DFT results

* gas-phase dissociative electron attachment e⁻ + ZrCl3(OMe) → ZrCl3 + OCH3⁻: r2SCAN-D4//ωB97X-D3(BJ) (remark: not checked against measurements) thermodynamic energy threshold E_thr at 0 K 3.44 eV
* dissociative electron attachment to gas-phase TaO₂I yielding TaOI⁻ + O: r2SCAN-D4//ωB97X-D3(BJ) (remark: not checked against measurements) thermodynamic energy threshold E_thr at 0 K 5.25 eV
* the gas-phase dissociative ionization e⁻ + SiH → Si⁺ + H + 2 e⁻: ωB97M-V//ωB97X-D3(BJ) (remark: not checked against measurements) thermodynamic energy threshold E_thr at 0 K 10.99 eV
* gas-phase dissociative electron attachment e⁻ + AlMe2(NCO) → AlMe(NCO) + CH3⁻: r2SCAN-D4//ωB97X-D3(BJ) (remark: not checked against measurements) thermodynamic energy threshold E_thr at 0 K 3.42 eV
* O⁻ loss from gaseous MoO₂Cl₂(py) upon electron attachment to leave MoOCl₂(py), py: pyridine: ωB97M-V//ωB97X-D3(BJ) (remark: not checked against measurements; a ground state's spin is unsure) thermodynamic energy threshold E_thr at 0 K 3.73 eV
* gas-phase dissociative ionization e⁻ + SnEtCl3 → SnCl3 + C2H5⁺ + 2 e⁻: ωB97M-V//ωB97X-D3(BJ) (remark: not checked against measurements) thermodynamic energy threshold E_thr at 0 K 10.77 eV
* gas-phase dissociative electron attachment e⁻ + SnCl3(NEtMe) → SnCl3⁻ + NEtMe: r2SCAN-D4//ωB97X-D3(BJ) (remark: not checked against measurements) thermodynamic energy threshold E_thr at 0 K -1.79 eV
* the gas-phase dissociative ionization e⁻ + Ru(CO)(PMe3) → Ru(PMe3) + CO⁺ + 2 e⁻: ωB97M-V//ωB97X-D3(BJ) (remark: not checked against measurements; far from the other functionals; a ground state's spin is unsure) thermodynamic energy threshold E_thr at 0 K 16.07 eV
* the gas-phase dissociative ionization e⁻ + In(MeCp) → In⁺ + MeCp + 2 e⁻: PBE0-D3(BJ)//ωB97X-D3(BJ) (remark: not checked against measurements) thermodynamic energy threshold E_thr at 0 K 8.82 eV
* electron-impact cracking of SeHF gas to SeF⁺ + H + 2e⁻: PBE0-D3(BJ)//ωB97X-D3(BJ) (remark: not checked against measurements) thermodynamic energy threshold E_thr at 0 K 12.76 eV
* gas-phase dissociative ionization e⁻ + HCOOMe → CH3OCO⁺ + H + 2 e⁻, parent molecule: methyl formate: PBE0-D3(BJ)//ωB97X-D3(BJ) thermodynamic energy threshold E_thr at 0 K 11.53 eV
* dissociative electron attachment to gas-phase GeFBr yielding GeBr⁻ + F: r2SCAN-D4//ωB97X-D3(BJ) (remark: not checked against measurements) thermodynamic energy threshold E_thr at 0 K 3.91 eV
* the gas-phase dissociative ionization e⁻ + SbOBr → SbO⁺ + Br + 2 e⁻: r2SCAN-D4//ωB97X-D3(BJ) (remark: not checked against measurements) thermodynamic energy threshold E_thr at 0 K 11.19 eV
* electron-impact cracking of WO₂Cl₂ gas to WOCl₂⁺ + O + 2e⁻: ωB97M-V//ωB97X-D3(BJ) (remark: not checked against measurements) thermodynamic energy threshold E_thr at 0 K 15.64 eV
* gas-phase dissociative ionization e⁻ + Al(iBu)Cl2 → AlCl2⁺ + iBu + 2 e⁻: CCSD(T)//ωB97X-D3(BJ) (remark: not checked against measurements) thermodynamic energy threshold E_thr at 0 K 11.26 eV
* the gas-phase ion-pair formation e⁻ + SiMe2(OEt) → SiMe2⁻ + OEt⁺ (rearranged) + e⁻: r2SCAN-D4//ωB97X-D3(BJ) (remark: not checked against measurements) thermodynamic energy threshold E_thr at 0 K 9.61 eV